Computed values

We ran HSE06 with r2SCAN's spin-orbit shift on the 2D heterostructure In2Se3-up/lead iodide and found that its calculated band gap E<sub>g</sub> of PbI<sub>2</sub> is 2.54 eV and its calculated band gap E<sub>g</sub> of In<sub>2</sub>Se<sub>3</sub>-up is 1.50 eV.

We ran r2SCAN+rVV10 on Ba<sub>2</sub>ZnAs<sub>2</sub>(110) deposited on copper gallium diselenide (101) and found that its W<sub>sep</sub> is 0.759 J/m2, its shortest nearest-neighbour distance across the interface is 2.31 Å and its interfacial dipole shift is -1.80 eV.

When the (110) surface of SrCd2Ga2 (I4/mmm) is calculated with r2SCAN, the surface formation energy is 0.90 J/m2.

We ran r2SCAN on Mn<sub>5</sub>Co<sub>6</sub>Ga (Cmmm) and found that its D<sub>calc</sub> is 8.45 g cm⁻³, its signed distance to the hull of all other phases (positive above) is 53 meV/atom, its E<sub>coh</sub> per atom is 4.09 eV per atom and its electronic density of states at the Fermi level N(E<sub>F</sub>) is 0.59 per eV per atom.